Computed values

crystal; system; functional; remark; result
C vacancy near the interface of nitridated SiO₂ with the polar faces of 4H-SiC; 1.3 Å into the 4H-SiC from interface 1, the Si face, (0001), of 4H-SiC against nitrided SiO2, at a site bonded to 4 Si; HSE06; "one site in one model; the defect moves or rebonds away from this site"; "net spin magnetic moment in charge state +1 1 μB; d_min(Si–Si) across the vacancy, q = +1 3.05 Å; Hirshfeld spin moment of the Si atom carrying the most spin, charge state +1 0.33 μB"
C on Si's site near the interface of SiO2 on Si(001) (model 3); 1.4 Å into the amorphous SiO2 from interface 2, at a site bonded to 4 O; HSE06; one site in one model; "net spin magnetic moment in charge state 0 0.00 μB; shortest bond length of the C atom, to O, charge state 0 1.380 Å; intrinsic atomic orbital charge, C atom, q = 0 0.81 e"
interstitial-type O defect near the interface of an orthorhombic HfO₂(100) layer on non-crystalline SiO₂; 0.1 Å into the orthorhombic HfO2 from interface 1, bonded to 1 Hf + 1 O at charge +1, bonded to 1 Hf + 1 Si at charge -2; HSE06; one site in one model; "net spin magnetic moment in charge state -2 0.00 μB; shortest bond length of the O atom, to Si, charge state -2 1.592 Å; intrinsic atomic orbital charge, O atom, q = -2 -0.89 e"